Computed values

Calculations on the reaction Ga* + 3 F* + 2 N2H4(g) → Ga vacancy + GaF3(N2H4)2(g) at a top Ga atom (originally bonded to 3 F and 2 O) on fluorinated β-Ga2O3(010), with 11.6 F per nm² (1.37 nm² cell) with ωB97M-V//r2SCAN+rVV10 (remark: not checked against measurements; the surface is metastable, as it has a lower form) yield a ΔE$_{overall}$ per atom removed of 2.17 eV.
Calculations on the reaction Al* + 3 F* + SiH4(g) → Al vacancy + AlHF2(g) + SiH3F(g) at a top Al atom (originally bonded to 2 O and 2 F) on amorphous Al2O3 with 7.2 F per nm² (1.11 nm² cell) with RPBE//r2SCAN+rVV10 (remark: r2SCAN+rVV10 missed its lab check on which materials etch; one patch of a glass that a learned potential made; the surface is metastable, as it has a lower form) yield a ΔE$_{overall}$ per atom removed of 2.21 eV.
With ωB97M-V//r2SCAN+rVV10, we obtain for the reaction Ga* + 3 F* + 2 CH4(g) → GaF(CH3)2(g) + 2 HF(g) at the added Ga atom (originally bonded to 6 F) on GaF$_{3}$(01$\bar{1}$2) with one added GaF$_{3}$ unit (cell area 2.01 nm²) (remark: r2SCAN+rVV10 missed its lab check on which materials etch) a ΔE$_{overall}$ per atom removed of 4.28 eV.
With r2SCAN+rVV10, we obtain for the reaction Al* + 3 F* + 2 NH3(g) → AlF3(NH3)2(g) at the added Al atom (originally bonded to 5 F) on α-AlF3(01-12) with one added AlF3 unit (1.92 nm² cell) (remark: not checked against measurements) a ΔE$_{overall}$ per atom removed of 0.67 eV.
With ωB97M-V//r2SCAN+rVV10, we obtain for the reaction Zr* + 4 F* + 2 Hdmae(g) → Zr vacancy + ZrF2(dmae)2(g) + 2 HF(g) (dmae = 2-dimethylaminoethoxide) at a top Zr atom (originally bonded to 6 F) on β-ZrF$_{4}$(100) surface (cell area 1.54 nm²) (remark: r2SCAN+rVV10 missed its lab check on which materials etch) a ΔE$_{overall}$ per atom removed of 3.14 eV.
With ωB97M-V//r2SCAN+rVV10, we obtain for the reaction Hf* + 4 F* + 2 CO(g) → Hf vacancy + HfF4(CO)2(g) at a top Hf atom (originally bonded to 6 F) on HfF$_{4}$ (100) (cell area 1.52 nm²) (remark: not checked against measurements) a ΔE$_{overall}$ per atom removed of 3.12 eV.
Calculations on the reaction Hf* + 4 CH3COOH(g) → Hf vacancy holding 4 H + Hf(CH3COO)4(g) at a top Hf atom (originally bonded to 5 O) on clean amorphous HfO$_{2}$ surface (cell area 1.19 nm²) with r2SCAN+rVV10 (remark: this method missed its lab check on which materials etch; one patch of a glass that a learned potential made) yield a ΔE$_{overall}$ per atom removed of -3.72 eV.
Calculations on the reaction Ni* + 2 Cl* + Hhfac(g) → NiCl(hfac)(g) + HCl(g) at the added Ni atom (originally bonded to 4 Cl) on NiCl2(10-14) with one added NiCl2 unit (1.44 nm² cell) with ωB97M-V//r2SCAN+rVV10 (remark: r2SCAN+rVV10 missed its lab check on which materials etch) yield a ΔE$_{overall}$ per atom removed of 1.20 eV.
With r2SCAN+rVV10, we obtain for the etch reaction LaF3(s) + TMEDA(g) → LaF3(TMEDA)(g) (TMEDA = tetramethylethylenediamine) of bulk solid LaF$_{3}$ (space group P-3c1) a ΔE$_{overall}$ per atom removed of 2.75 eV.
With HSE06-D3(BJ)//r2SCAN+rVV10, we obtain for the etch reaction MgO(s) + 2 CH3COOH(g) → Mg(CH3COO)2(g) + H2O(g) of bulk solid MgO (space group Fm-3m) (remark: only r2SCAN+rVV10 has a lab check's verdict) a ΔE$_{overall}$ per atom removed of 1.22 eV.
Calculations on the reaction Mn* + 2 Cl* + Hacac(g) → Mn vacancy + MnCl(acac)(g) + HCl(g) at a top Mn atom (originally bonded to 5 Cl) on MnCl$_{2}$ (10$\bar{1}$4) (cell area 1.58 nm²) with rev-vdW-DF2//r2SCAN+rVV10 (remark: r2SCAN+rVV10 missed its lab check on which materials etch) yield a ΔE$_{overall}$ per atom removed of 2.21 eV.
Calculations on the etch reaction ZnF2(s) + HCOOH(g) → ZnF(HCOO)(g) + HF(g) of bulk solid ZnF$_{2}$ (space group P42/mnm) with HSE06-D3(BJ)//r2SCAN+rVV10 (remark: only r2SCAN+rVV10 has a lab check's verdict) yield a ΔE$_{overall}$ per atom removed of 2.40 eV.
Calculations on the etch reaction ZnO(s) + 2 HCl(g) + CH3CN(g) → ZnCl2(CH3CN)(g) + H2O(g) of bulk ZnO (space group P63mc) with ωB97M-V//r2SCAN+rVV10 (remark: only r2SCAN+rVV10 has a lab check's verdict) yield a ΔE$_{overall}$ per atom removed of -0.60 eV.
With r2SCAN+rVV10, we obtain for the reaction Cu* + HI(g) + PMe3(g) → CuI(PMe3)(g) + 0.5 H2(g) at the added Cu atom (originally bonded to 3 Cu) on Cu(111) with an adatom (1.37 nm² cell) (remark: not checked against measurements) a ΔE$_{overall}$ per atom removed of -1.44 eV.
With HSE06-D3(BJ)//r2SCAN+rVV10, we obtain for the reaction Zr* + 4 F* + THF(g) → Zr vacancy + ZrF4(THF)(g) at a top Zr atom (originally bonded to already come out onto the surface, 6.4 Å from its site, and has 6 F) on fluorine-terminated m-ZrO$_{2}$($\bar{1}$11) with a F surface density of 18.0 nm⁻² (with surface reconstruction, 1.33 nm² surface cell) (remark: not checked against measurements; the surface has many rebuilt forms, and lower ones may exist; the surface is metastable, as it has a lower form) a ΔE$_{overall}$ per atom removed of 1.53 eV.
With rev-vdW-DF2//r2SCAN+rVV10, we obtain for the reaction Y* + 3 F* + 2 Sn(acac)2(g) → Y vacancy + YF(acac)2(g) + 2 SnF(acac)(g) at a top Y atom (originally bonded to 3 O and 3 F) on F-covered bixbyite Y$_{2}$O$_{3}$(111) with 3.1 F atoms per nm² (cell area 1.94 nm²) (remark: r2SCAN+rVV10 missed its lab check on which materials etch) a ΔE$_{overall}$ per atom removed of 6.29 eV.
Calculations on the etch reaction MgCl2(s) + 2 PMe3(g) → MgCl2(PMe3)2(g) of bulk MgCl2 (space group R-3m) with r2SCAN+rVV10 yield a ΔE$_{overall}$ per atom removed of 0.53 eV.
Calculations on the reaction Hf* + 4 F* + TMEDA(g) → Hf vacancy + HfF4(TMEDA)(g) (TMEDA = tetramethylethylenediamine) at a top Hf atom (originally bonded to 6 F) on amorphous HfF4 (1.39 nm² cell) with RPBE//r2SCAN+rVV10 (remark: not checked against measurements; one site of one small amorphous model) yield a ΔE$_{overall}$ per atom removed of -0.28 eV.
Calculations on the reaction Sc* + 3 F* + HNMe2(g) → Sc vacancy + ScF2(NMe2)(g) + HF(g) at a top Sc atom (originally bonded to 5 F) on ScF3(100) at its fivefold site (1.62 nm² cell) with r2SCAN+rVV10 (remark: this method missed its lab check on which materials etch; the vacancy's form may be peculiar to r2SCAN+rVV10) yield a ΔE$_{overall}$ per atom removed of 6.63 eV.
Calculations on the etch reaction MgF2(s) + DME(g) → MgF2(DME)(g) (DME = 1,2-dimethoxyethane) of bulk solid MgF$_{2}$ (space group P42/mnm) with ωB97M-V//r2SCAN+rVV10 (remark: only r2SCAN+rVV10 has a lab check's verdict) yield a ΔE$_{overall}$ per atom removed of 2.42 eV.
With HSE06-D3(BJ)//r2SCAN+rVV10, we obtain for the etch reaction LaCl3(s) + TMEDA(g) → LaCl3(TMEDA)(g) (TMEDA = tetramethylethylenediamine) of bulk solid LaCl$_{3}$ (space group P63/m) (remark: only r2SCAN+rVV10 has a lab check's verdict) a ΔE$_{overall}$ per atom removed of 1.43 eV.
Calculations on the reaction Y* + 3 F* + HCl(g) → Y vacancy + YF2Cl(g) + HF(g) at a top Y atom (originally bonded to 8 F) on YF3(010) (1.66 nm² cell) with r2SCAN+rVV10 (remark: this method missed its lab check on which materials etch) yield a ΔE$_{overall}$ per atom removed of 6.56 eV.
With RPBE//r2SCAN+rVV10, we obtain for the etch reaction Mo(s) + 3 Hhfac(g) → Mo(hfac)3(g) + 1.5 H2(g) of solid Mo (space group Im-3m) (remark: only r2SCAN+rVV10 has a lab check's verdict) a ΔE$_{overall}$ per atom removed of -0.42 eV.
With HSE06-D3(BJ)//r2SCAN+rVV10, we obtain for the reaction Cu* + 2 Cl* + 2 pyridine(g) → Cu vacancy + CuCl2(py)2(g) (py = pyridine) at a top Cu atom (originally bonded to 4 Cl) on CuCl2(001) (1.67 nm² cell) (remark: not checked against measurements; a lower magnetic state may exist; its electronic state is in doubt) a ΔE$_{overall}$ per atom removed of 1.37 eV.
Calculations on the reaction Hf* + 4 F* + 4 HBr(g) → Hf vacancy + HfBr4(g) + 4 HF(g) at a top Hf atom (originally bonded to already come out onto the surface, 6.3 Å from its site, and has 6 F) on fluorine-terminated m-HfO$_{2}$($\bar{1}$11) with a F surface density of 18.3 nm⁻² (with surface reconstruction, 1.31 nm² surface cell) with rev-vdW-DF2//r2SCAN+rVV10 (remark: r2SCAN+rVV10 missed its lab check on which materials etch; the surface has many rebuilt forms, and lower ones may exist; the surface is metastable, as it has a lower form) yield a ΔE$_{overall}$ per atom removed of 3.12 eV.
Calculations on the reaction Ti* + 4 CF3COOH(g) → Ti vacancy holding 4 H + Ti(CF3COO)4(g) at a top Ti atom (originally bonded to 5 O) on uncovered (110) surface of TiO$_{2}$ in the rutile structure (cell area 1.15 nm²) with HSE06-D3(BJ)//r2SCAN+rVV10 (remark: r2SCAN+rVV10 missed its lab check on which materials etch; sensitive to the slab's thickness) yield a ΔE$_{overall}$ per atom removed of -0.37 eV.
With HSE06-D3(BJ)//r2SCAN+rVV10, we obtain for the etch reaction AgCl(s) + HNMe2(g) → Ag(NMe2)(g) + HCl(g) of bulk solid AgCl (space group Fm-3m) (remark: only r2SCAN+rVV10 has a lab check's verdict) a ΔE$_{overall}$ per atom removed of 4.20 eV.